Simulation summary

PBEsol predicts that monoclinic ordered Cd0.5Zn0.5S0.5Se0.5 [Cm, no. 8] (remark: doubtful) has an average electronic part of the relative permittivity of 6.923 and a mean long-wavelength refractive index of 2.631. PBEsol predicts that tetragonal Li2ZnPbO4 [I-42m, no. 121] (remark: doubtful) has an average electronic part of the relative permittivity of 5.341, a direction-averaged lattice contribution to the thermal conductivity at 300 K of 12.48 W m-1 K-1, a κ_lat ⊥ c at 300 K of 15.46 W m-1 K-1, a c-axis lattice thermal conductivity at 300 K of 6.526 W m-1 K-1, a direction-averaged lattice contribution to the thermal conductivity at 300 K with every element isotopically pure of 12.69 W m-1 K-1 and a mean long-wavelength refractive index of 2.311. r2SCAN gives triclinic Mg5ZnTeS2Se3 [P1, no. 1] an average electronic part of the relative permittivity of 4.549 and a mean long-wavelength refractive index of 2.133. PBEsol predicts that cubic Ca6HfSe2S6 [Fm-3m, no. 225] has an average electronic part of the relative permittivity of 5.396, a mean long-wavelength refractive index of 2.323 and a linear birefringence (e-ray index minus o-ray index) of 0.000. PBEsol predicts that AcAgOSe [P4/nmm] (+1.5% biaxial strain in the (110) plane) (remark: doubtful) has an average electronic part of the relative permittivity of 7.513 and a mean long-wavelength refractive index of 2.741. PBEsol predicts that monoclinic Ba4PI5 [C2/m, no. 12] has an average electronic part of the relative permittivity of 4.311 and a mean long-wavelength refractive index of 2.076. PBEsol predicts that Fr2Au6SeS3 [Cm] has an average electronic part of the relative permittivity of 6.113 and a mean long-wavelength refractive index of 2.473. EV93 predicts that cubic Cs3TaS4 [I-43m, no. 217] (in the Tl3TaS4 lattice) has an average electronic part of the relative permittivity of 4.057, a mean long-wavelength refractive index of 2.014 and a linear birefringence (e-ray index minus o-ray index) of 0.000. PBEsol predicts that orthorhombic KBa2BiO5 [Immm, no. 71] (-1% (010) biaxial strain) has an average electronic part of the relative permittivity of 4.313 and a mean long-wavelength refractive index of 2.077. PBEsol predicts that tetragonal CsRbGeCl4 [I4mm, no. 107] has an average electronic part of the relative permittivity of 4.308 and a mean long-wavelength refractive index of 2.076. r2SCAN+D3(BJ)-ATM predicts that InGaAl4P2As4 [Cm] has an average electronic part of the relative permittivity of 8.760 and a mean long-wavelength refractive index of 2.960. r2SCAN gives monoclinic Y2S3 [C2/c, no. 15] an average electronic part of the relative permittivity of 5.584 and a mean long-wavelength refractive index of 2.363. In experiments on Y2S3 (P21/m), the refractive index is 2.61 (at 589 nm). r2SCAN+D3(BJ) predicts that monoclinic ScVO4 [P2/c, no. 13] has an average electronic part of the relative permittivity of 6.027 and a mean long-wavelength refractive index of 2.455. r2SCAN gives Li2Ga2S2TeSe [C2] an average electronic part of the relative permittivity of 5.385 and a mean long-wavelength refractive index of 2.320. PBEsol gives Rb3Bi3Te2SSe3 [Cm] (remark: doubtful) an average electronic part of the relative permittivity of 9.816 and a mean long-wavelength refractive index of 3.133. PBEsol predicts that monoclinic CdPb3SSeTe2 [Cm, no. 8] (remark: doubtful) has an average electronic part of the relative permittivity of 18.39 and a mean long-wavelength refractive index of 4.288.